First-principles data

monoclinic Cd3Hg4STe6 [No. 8], lithium at the mercury position (site 4 of 4), 25% Li-doped / r²SCAN / lattice parameter along the a axis 15.07 angstrom / b lattice parameter 4.414 angstrom / cell length c 13.96 angstrom / average distance from the dopant site to its 4 nearest neighbors 2.748 angstrom / relative change in volume per atom -2.604 %
orthorhombic Si5Ge2Sn3 [No. 44], sulfur at the germanium position (next to 4 Sn), on 1 of 6 sublattice sites / r²SCAN / lattice parameter along the a axis 4.017 angstrom / b lattice parameter 4.076 angstrom / cell length c 30.09 angstrom / average distance from the dopant site to its 4 nearest neighbors 2.728 angstrom / relative change in volume per atom -0.464 %
Ga3P2As [Cc] / HSE06 / lattice parameter along the a axis 6.779 angstrom / b lattice parameter 11.74 angstrom / cell length c 6.777 angstrom / mass density 4.518 g/cc / average nearest-neighbour interatomic distance 2.379 angstrom / β (conventional cell) 109.4 deg
Cr3Si [Pm-3n], Hf substituting for Cr, 1 in 24 / r²SCAN / lattice parameter along the a axis 4.520 angstrom / average distance from the dopant site to its 14 nearest neighbors 2.682 angstrom / relative change in volume per atom 2.715 %